Calculations on the band of the bend of OH bonded to Si (mixed with the motion of the slab's own bonds; Si-O stretch of OH bonded to Si; 8 modes per cell) on α-cristobalite SiO2(101) with 4.9 single silanols per nm² (1.6 nm² cell) with r²SCAN+rVV10 yield a relative contribution of the named vibration to the band of 57 %.